Calculated properties

Rb2AlH5 (P4/mmm), on the lattice of Cs2AlH5 by HSE => calculated E_gap 3.02 eV
MoB (I41/amd), +0.8% biaxial strain in the (100) plane by r²SCAN => calculated E_gap 0.00 eV; vs measured: unstrained MoB (α, I41/amd): band gap 0 eV (metallic, no gap)
Co2Si (Fm-3m), +2% biaxial strain in the (001) plane by HSE => calculated E_gap 0.00 eV; vs measured: unstrained Co2Si (Pnma): band gap 0 eV (metallic, no gap)
wurtzite GaAs (P63mc), -1% biaxial strain in the (11-20) plane by SCAN0 => calculated E_gap 2.16 eV; vs measured: GaAs (phase not stated): band gap 1.5 eV (p-type, from I-V curves on (110) surface, scanning tunneling spectroscopy)
Au2CdGeSe2S2 (P1, no. 1) by rev-vdW-DF2 => calculated E_gap 1.44 eV
InAl2P2N (I-4m2, no. 119) by r²SCAN => calculated E_gap 0.69 eV
Ta4RuCo (I422) by HSE => calculated E_gap 0.00 eV
TaRu2 (I4/mmm, no. 139) by optB88-vdW => calculated E_gap 0.00 eV
Mg3ZnSe4 (P-43m, no. 215) by M11 => calculated E_gap 7.60 eV
hexagonal barium bromide (P-62m, no. 189) by QSGW => calculated E_gap 6.63 eV
MgCdO2 (R3m, no. 160), ε_biax = +3.6% in the (0001) plane by LDA => calculated E_gap 0.72 eV
barium hexafluoroplumbate (BaPbF6) (R-3m, no. 166) by TM => calculated E_gap 3.04 eV
Cu2Ag3 (C2/m, no. 12) by HSE (remark: doubtful: it relaxed to a cell whose proportions differ from the given one's by over 8%) => calculated E_gap 0.00 eV
PbSn3S4 (Cmmm, no. 65) by mBJ => calculated E_gap 0.00 eV
Si2Se3O (C2, no. 5) by DD-r2SCANH => calculated E_gap 4.16 eV
Mo3TeS8 (R-3m) by HISS => calculated E_gap 0.00 eV